Simulation summary

[HISS] Si dangling bond (backed by three Si) with added Br near the interface of SiO2 on Si0.75Ge0.25(001) strained to Si, 0.8 Å deep in Si0.75Ge0.25, measured from interface 2 (remark: one site in one model; the site was built around H, so may be tight; a lower structure may be missing; not checked against measurements): binding energy (positive if bound) relative to a free Br atom (charge 0 before and after) = 2.46 eV, binding energy (positive if bound) relative to a free Br atom (Fermi level at the VBM of Si0.75Ge0.25) = 2.46 eV, binding energy (positive if bound) relative to a free Br atom (Fermi level at mid-gap of Si0.75Ge0.25) = 2.46 eV, binding energy (positive if bound) relative to a free Br atom (Fermi level at the CBM of Si0.75Ge0.25) = 2.29 eV
[HISS] Ge dangling bond with three O back-bonds plus an added Br atom near the interface between GeO2 and Ge(001), distance from interface 2 into the amorphous GeO2: 3.6 Å (remark: one site in one model; a nearby site is lower; a lower state of another sort isn't counted; the site was built around H, so may be tight; a lower structure may be missing; not checked against measurements): binding energy (positive if bound) relative to a free Br atom (charge 0 before and after) = 2.78 eV, binding energy (positive if bound) relative to a free Br atom (Fermi level at mid-gap of Ge) = 2.78 eV
[r²SCAN] N_2O≡Si• dangling bond with added Br, near the Si4O5N2/Si(001) interface, distance from interface 1 into the amorphous Si4O5N2: 1.9 Å (remark: one site in one model; the site was built around H, so may be tight; a lower structure may be missing; not checked against measurements): binding energy (positive if bound) relative to a free Br atom (charge 0 before and after) = 3.70 eV, binding energy (positive if bound) relative to a free Br atom (Fermi level at the VBM of Si) = 3.02 eV, binding energy (positive if bound) relative to a free Br atom (Fermi level at mid-gap of Si) = 3.40 eV, binding energy (positive if bound) relative to a free Br atom (Fermi level at the CBM of Si) = 3.70 eV
[HISS] an As dangling bond (backed by one As, one Ga and one In) with added Br near the interface of Al2O3 on As-terminated In0.5Ga0.5As(001), 0.9 Å into the In0.5Ga0.5As from interface 1, the upper As-terminated (001) face of In0.5Ga0.5As against Al2O3 (remark: one site in one model; the site was built around H, so may be tight; a lower structure may be missing; the passivant also bonds to other atoms; not checked against measurements): binding energy (positive if bound) relative to a free Br atom (Fermi level at mid-gap of In0.5Ga0.5As) = 2.02 eV, binding energy (positive if bound) relative to a free Br atom (Fermi level at the CBM of In0.5Ga0.5As) = 1.60 eV